Calculated properties

Ni₂In₅Sn [P-4m2] was studied in r2SCAN meta-GGA, where its K0 equals 73 GPa. V(PO4)(OH) [C2/c] was studied in r2SCAN meta-GGA, where its density equals 3.31 g/cm³, its decomposition energy (negative if stable) equals -7 meV per atom and its E_coh per atom equals 5.31 eV atom⁻¹. Li₄Os₂O₇ [P-1] was studied in r2SCAN meta-GGA, where its net magnetic moment μ equals 0.00 μB per atom. Within HSE06 hybrid DFT, RaAl2O4 [I-4] is found to have a ΔEf of -3.08 eV atom⁻¹. Y3PdGe2 [Pnma] was studied in r2SCAN meta-GGA, where its maximum local magnetic moment equals 0.09 Bohr magnetons, its saturation magnetic polarisation Js equals 0.06 T, its spin polarization ratio at the Fermi energy (absolute value) equals 11 % and its E(lowest non-FM order) − E(FM) equals 21 meV per magnetic atom. Ni₂SnP [Pnma] was studied in r2SCAN meta-GGA, where its density equals 7.65 g/cm³, its E_coh per atom equals 4.38 eV atom⁻¹ and its density of states at the Fermi level equals 0.30 per eV per atom. Within HSE06 hybrid DFT, Cs₃Ag₃Sb₂ [R-3m] is found to have a calculated smallest valence-to-conduction band separation at the same k-point of 1.96 eV and a density of 5.18 g/cm³. CoF₄ [P2₁/c] was studied in PBE+U, where its cell volume per atom equals 15.0 Å³ per atom. Mn₂TeO₆ [P312] was studied in r²SCAN+U, where its maximum local magnetic moment equals 4.29 Bohr magnetons, its saturation magnetic polarisation Js equals 0.92 T and its E(lowest non-FM order) − E(FM) equals 9 meV per magnetic atom. Within r2SCAN meta-GGA, Y₂CdO₄ [Fd-3m] is found to have a calculated energy band gap of 3.09 eV. AgCrO(SO₄) [C2/c] was studied in r²SCAN+U, where its ΔEf equals -1.47 eV atom⁻¹. Within DFT (PBEsol), TaNbN [Pmn2₁] is found to have a ΔEf of -1.03 eV atom⁻¹.